First-principles data

Task: estimate the hybrid DFT (HSE06) result for Hf2PdSb3 in P-4m2.
Answer: density of states within about 0.2 eV of the Fermi energy 0.292 states/eV per atom

Q: What does DFT (r2SCAN) give for Ti2MoGe2Si4 in C222?
A: The calculated E_gap is 0.00 eV.

Q: What does DSH give for Sr5Bi2OSe in P4/mmm, tetragonal?
A: The calculated lowest direct band-gap energy E_dir is 1.511 eV.

Q: What does hybrid DFT (HSE06) give for RbLiGeF6 in P312, trigonal?
A: The calculated E_gap is 8.66 eV.

Q: What does DFT-PBEsol give for the Ru-Ir compound Ru5Ir in Amm2, orthorhombic?
A: The E_form is -0.04 eV atom⁻¹.

Q: What does r²SCAN+D3(BJ) give for C4Cl3CoO4Si in R3, rhombohedral?
A: The cell volume per atom is 18.8 A^3/atom.

Task: estimate the TM result for wurtzite SnC (remark: doubtful: it includes the strain energy of another functional's geometry).
Answer: energy relative to the R3m phase -3.01 meV per atom

Task: estimate the MACE-MPA-0 (machine-learned potential) result for Cs2CdGeTe4 in I-42m, tetragonal.
Answer: bulk modulus B0 13 GPa